At the DFT-PBEsol level, Rb<sub>2</sub>PdH<sub>6</sub> (Fm-3m, #225) shows a static dielectric constant of 6.

At the hybrid DFT (HSE06) level, BaMg<sub>2</sub>P<sub>2</sub>O<sub>8</sub> (R-3, #148) shows a theoretical bandgap energy of 7.5 eV.

In the lab, unstrained CdSiP2 (I-42d) shows a = 5.678 Å. In the lab, unstrained CdSiP2 (chalcopyrite, I-42d) shows a density of 4 g/cm³. At the DFT (r2SCAN) level, CdSiP<sub>2</sub> (I-42d, #122) (uniaxial strain ε = +3.6% along [110]) shows a length of lattice vector a of 5.801 Å, a lattice constant c of 10.23 Å, a mass density of 3.907 g/cm3, an average nearest-neighbour interatomic distance of 2.335 Å, a shortest P–X distance (X in the first shell) of 2.255 Å and a longest center-to-vertex distance in the P coordination polyhedron of 2.612 Å.

According to optB88-vdW, LuO2 (P-1) has a DOS within ~0.2 eV of E<sub>F</sub> of 0.557 states/eV per atom.

At the optB88-vdW level, NbCo<sub>2</sub>Zn (Fm-3m, #225) (biaxially strained by -1.2% in the (001) plane) shows a magnetic moment per atom of 0.2 μB/atom.

At the DFT (r2SCAN) level, IrGaO<sub>4</sub> (Cmmm, #65) shows a DOS within ~0.4 eV of E<sub>F</sub> of 0.510 states/eV per atom.

According to DFT (r2SCAN), α-cristobalite SiO<sub>2</sub> (P4<sub>1</sub>2<sub>1</sub>2, #92) (uniaxial strain ε = +3% along [001]) has a softest optical mode frequency at q = 0 (negative if unstable) of 25.92 cm-1.

At the hybrid DFT (HSE06) level, TaNbMn (Ima2, #46) shows a ΔE<sub>f</sub> of 0.6 eV per atom.

According to hybrid DFT (HSE06), half-Heusler ScRhTe (biaxially strained by +1.5% in the (001) plane) has a softest optical mode frequency at q = 0 (negative if unstable) of 165.9 cm-1.

According to DFT-PBEsol, Ba<sub>2</sub>Ga<sub>3</sub>Si (P6/mmm, #191) (-3% biaxial strain parallel to (11-20), zero out-of-plane strain) has a theoretical bandgap energy of 0.0 eV.

At the DFT-PBEsol level, CsRb<sub>2</sub>MnO<sub>4</sub> (I-4, #82) (remark: without LO-TO splitting) shows a maximum zone-center phonon frequency (no LO-TO splitting) of 783 cm-1.

According to HSEsol, CuAu-ordered GaAlN<sub>2</sub> (P-4m2, #115) (under +3.38% shear between [100] and [001]) has a theoretical lowest direct band-gap energy E<sub>dir</sub> of 4.054 eV.

According to hybrid DFT (HSE06), La<sub>3</sub>SbAs<sub>2</sub> (Immm, #71) has an atomic volume of 31 Å³ per atom.

At the PBEsol+U level, AgZn<sub>2</sub>BO<sub>4</sub> (I-42m, #121) shows a harmonic average of the effective mass of holes over crystal directions of 1.398 m_e.

According to SCAN+rVV10, HfCoGe2Si2 (R3m) has a DOS within ~0.2 eV of E<sub>F</sub> of 0.247 states/eV per atom.

At the r²SCAN+rVV10 level, BaSrCaWO<sub>6</sub> (Cm, #8) (remark: doubtful: the cell and its end members may not have kept one structure) shows a ΔE<sub>mix</sub> vs. C2/m Ba<sub>2</sub>CaWO<sub>6</sub> and C2/m Sr<sub>2</sub>CaWO<sub>6</sub> of 9.016 meV/atom.